DFT results

* amorphous-phase InGaZnO₄, O atom (bonded to 2 Ga and 1 Zn; to 1 In, 2 Ga and 2 Zn without the defect; 2.43 Å from the defect) at an O vacancy (charge 0; the missing O was bonded to 1 In and 3 Ga; nearest metals Ga at 1.8 Å, Ga at 2.3 Å, Ga at 2.3 Å, In at 2.4 Å and Ga at 3.6 Å): r2SCAN (remark: not checked against measurements; a learned potential made the glass; it may ionize in a larger cell; with the core hole its sign may differ) initial-state contribution to the O 1s binding energy shift from the average over O atoms in the defect-free film 0.19 eV, O 1s binding energy shift without final-state effects, relative to the same atom in the absence of the defect 0.28 eV